Simulation summary

Q: What does DFT-r2SCAN give for monoclinic TlK3Cs2F6 in #12?
A: The distance to the next valence band is 0.95 eV.